Simulation summary

formula, space group, method, remark, result
orthorhombic La₂NBr₃, "Ibam, orthorhombic", r2SCAN, -, magnetic moment 0.0 μ_B/atom
cubic Mg₂RuH₆, "Fm-3m, cubic", r2SCAN, -, me* 0.69 m0
tetragonal Cs₂LuF₅, "I-4m2, tetragonal", r2SCAN, without LO-TO splitting, maximum zone-center phonon frequency (no LO-TO splitting) 465 1/cm
tetragonal Cs₃PtH₃, "P4/mmm, tetragonal", r²SCAN+rVV10, -, calculated lowest direct bandgap 1.65 eV
monoclinic InSiHS, "P2₁/m, monoclinic", "r²SCAN+rVV10, averaged at 300 K", -, mean hole effective mass mh* 1.21 m0
hexagonal Ca₂AgPCl₂, "P6₃/mmc, hexagonal", r²SCAN+rVV10, -, magnetic moment 0.0 μ_B/atom
trigonal LaAl₂C₂, "P-3m1, trigonal", r2SCAN, -, density 5.14 g/cm3; energy above the convex hull of competing phases -12 meV/atom; energy of cohesion 5.62 eV atom⁻¹; DOS at EF 0.22 per eV per atom
cubic Pd₂ZnAl, "Fm-3m, cubic", r2SCAN, -, magnetic moment 0.0 μ_B/atom